Computed values

formula; symmetry; case; method; result; observed
BaGdPd2P2; P63/mmc; -; r²SCAN; "shear modulus 39.2 GPa; Young's modulus 103 GPa"; -
chalcopyrite-ordered GaSb0.5As0.5; -; (110) facet; r²SCAN; surface energy 0.62 J/m²; -
C3N3F3; C2/c; -; G₀W₀@r²SCAN; "calculated least direct gap by G0W0 with spin-orbit coupling 8.99 eV; calculated excess of the least direct gap over the band gap by G0W0 with spin-orbit coupling 0.05 eV"; -
ZrMn4Ni15; P4/mmm; (101) facet; r²SCAN; surface energy 2.50 J/m²; -
CaAu2Cd5; Immm; -; GGA-PBEsol; net magnetic moment 0.00 μB per atom; -
NiCd3; P42/mnm; -; r²SCAN; net magnetic moment 0.00 μB per atom; -
K2Mn2Si3O9; Pc; -; HSE; calculated least direct gap 4.05 eV; -
orthorhombic FeGaO3; -; -; r²SCAN; bulk modulus 192 GPa; bulk modulus = 226 GPa (Pc2_1n)
BaB2Se6; Cmce; -; r²SCAN; "shear modulus 12 GPa; Young's modulus 31 GPa"; -
Ca8As5Br; I-4; -; HSE06, with r²SCAN's spin-orbit correction; calculated band gap in the cell 2.05 eV; -
Hf5Ge3; P63/mcm; -; r²SCAN; formation energy -0.74 eV per atom; -
AgCuZnGeTe4; I-4; -; r²SCAN+rVV10; volume 28.4 Å³ per atom; -